bare CaO(100), ligand transfer O* + Hhfac → O-H* + hfac*, which hands hfac to a top Ca atom (originally bonded to 5 O), 1.37 nm² cell | r²SCAN+rVV10 | zero-point vibrational energy correction to the reaction energy, separated reactants to product: -0.01 eV
slab of Si(110) whose top-layer atoms are each capped with one H, etch step (*Si)(*SiH)2SiH + F(g) → (*Si)(*SiH)2Si• + HF(g) (F• taking H), lateral cell size: 1.25 nm² | r²SCAN+rVV10 | ZPE correction to the reaction energy (separated reactants → separated products): 0.04 eV
unpassivated GaAs(110) surface, etch step *AsH2 + *AsH → *As + AsH3(g) (AsH3 forming from AsH2 and a neighbouring AsH; once the site has reacted with 3 HF), lateral cell size: 1.35 nm² | r²SCAN+rVV10 (remark: the initial surface may have a lower form; the product's form varies between like surfaces; the reference surface relaxed to a lower form) | zero-point vibrational energy correction to the reaction energy, products at infinite separation: -0.07 eV